Calculated properties

gaseous Sc(allyl)3⁺, doublet, cation of: tris(allyl)scandium
functional: ωB97X-D3(BJ)
Hirshfeld charge on the Sc atom: 0.50 e
least positive Hirshfeld charge on one allyl ligand: 0.03 e
most positive Hirshfeld charge on one allyl ligand: 0.42 e
Hirshfeld spin population on the Sc atom: 0.09
lowest Hirshfeld spin population on one allyl ligand: 0.01
highest Hirshfeld spin population on one allyl ligand: 0.89

gaseous ScCl2(OtBu)⁻, doublet, anion of: (tert-butoxo)dichloroscandium
functional: ωB97X-D3(BJ)
Hirshfeld charge on the Sc atom: 0.22 e
Hirshfeld charge on each Cl atom: -0.42 e
Hirshfeld charge on the tert-butoxo ligand: -0.39 e
Hirshfeld spin population on the Sc atom: 0.93
Hirshfeld spin population on each Cl atom: 0.02
Hirshfeld spin population on the tert-butoxo ligand: 0.03